Computed values

Q: What does r2SCAN meta-GGA give for V_O + 1H defect complex in a-InGaZnO4 (3 K/ps quench) (charge -1, with H bonded to Ga at 1.56 Å, and 2.66 Å from the nearest O) (remark: a learned potential made the glass; this method's wavenumbers just missed their lab check)?
A: The largest harmonic wavenumber of the hydrogen vibrations is 1931 cm-1 and the net charge on H by Bader partitioning is -0.45 e.